orthorhombic BrHPt (Ama2) / r²SCAN+rVV10 / calculated smallest same-k valence-to-conduction gap with SOC: 1.57 eV
Na2BaMnI6 (R3) / r²SCAN+U+rVV10 / ab-plane hole mass: 8.8 m_0 / hole effective mass along c: 30 m_0
monoclinic MgNpSe$_{4}$Tl$_{2}$ (P2/m) / r²SCAN+rVV10 / m$_{e}$* (6° from [100]): 2.8 m_0 / conduction-band effective mass along b: 3.2 m_0 / electron effective mass at 6° from the normal to the ab plane: 14 m_0
rhombohedral La$_{6}$O$_{12}$Pt (R$\bar{3}$) / r2SCAN / VB effective density of states at room temperature: 7.4e+20 cm⁻³ / valence-band separation E$_{v1}$ − E$_{v2}$ within the VBM spin channel: 0.27 eV / energy distance to the opposite-spin VBM: 0.17 eV